Simulation summary

Calculations on C_O near the a-HfO2/a-InGaZn4O7 interface (6.2 Å into the a-InGaZn4O7 from interface 1) with r²SCAN (remark: one site in one model; one charge is only metastable; the glass itself may hold the carrier; includes a wider rearrangement of the stack; an unsure charge correction; the same calculation in HSE06 missed its lab check) yield a transition level above valence band of amorphous InGaZn4O7 (+6/+4) of 2.01 eV.
With HISS, we obtain for W_Zn-H complex near the a-Al2O3/a-InGaZn4O7 interface (0.0 Å into the a-Al2O3 from interface 1) (remark: one site in one model; the passivant doesn't stay bonded at the defect; its depth differs with its charge; the same calculation in HSE06 missed its lab check) a transition level above valence band of amorphous InGaZn4O7 (+5/+4) of 2.10 eV and a transition level above valence band of amorphous InGaZn4O7 (+4/+3) of 2.39 eV.